Computed values

## a single Os adatom on bare NiSi(010), in the setting Pnma, whose b is the shortest axis
r2SCAN+rVV10 results
remark: the thin slab distorts; the surface is metastable, as it has a lower form
closest Si separation at the energetically most favourable adsorption site: 2.29 angstrom
vertical distance above the outermost atom of the clean surface, at the minimum-energy site: 0.48 angstrom
Bader charge at the most stable site: -1.42 e
size of the adatom's Hirshfeld spin moment at its lowest-energy binding site: 0.00 μB

## a single Au adatom on Si(111), with one F on each top Si atom
r2SCAN+rVV10 results
remark: may depend on the cell and k-mesh; an idealized termination
closest Si separation at the diffusion saddle point (lowest-barrier hop): 2.54 angstrom
h_TS of the easiest hop (zero at the clean surface's outermost atom): -0.61 angstrom
adatom local spin magnetic moment, magnitude, by Hirshfeld analysis at the saddle of the minimum-barrier hop: 0.19 μB